First-principles data

compound	space group	method	growth of the moments for 1% more volume [%]
Ba2YMn3O7	Pmmm	DFT-r2SCAN	0.40